Simulation summary

According to GW (G0W0@HSE06), N$_9$Sb (No. 148) has a calculated band gap of 5.30 eV.
According to DFT (PBEsol), AsBiS$_3$Se$_2$Sn$_2$ (No. 8) has a calculated band gap of 0.00 eV.
At the HSE06 hybrid DFT level, Cr$_2$N$_5$Nb$_2$Ta (No. 44) shows a calculated band gap of 0.00 eV.
According to r2SCAN meta-GGA, CoLaPtSi$_2$ (No. 129) (AFM stacking of FM (100) layers) has a calculated band gap of 0.00 eV.
According to mBJ, Bi$_2$O$_6$W (No. 12) (uniaxially strained by -4.5% along [010], zero transverse strain) has a calculated band gap of 2.59 eV.
In experiments on Ge2Sc (ZrSi2 type), the band gap is 0 eV (a metal, no gap). According to HSE06 hybrid DFT, Ge$_2$Sc (No. 12) has a calculated band gap of 0.00 eV.
According to DFT (PBEsol), Co$_2$La$_2$Mg (No. 65) (-1.2% strain applied along the [001] axis) has a calculated band gap of 0.00 eV.
According to HSE06 hybrid DFT, CoNi$_3$Sn$_2$ (No. 164) ((0001) plane strained biaxially by -2.4%) has a calculated band gap of 0.00 eV.
At the r²SCAN+rVV10 level, Y2SnC (P63/mmc) (-3.6% uniaxial strain along [11-20]) shows a calculated band gap of 0.00 eV.
At the HSE06 hybrid DFT level, Rb2AgCrI6 (P-3m1) (spins ferromagnetic) shows a calculated band gap of 1.57 eV.
According to DFT (PBEsol), BeCaSe$_2$ (No. 122) has a calculated band gap of 2.07 eV.
According to mBEEF, BaCa$_2$O$_9$Sc$_4$ (No. 166) has a calculated band gap of 3.08 eV.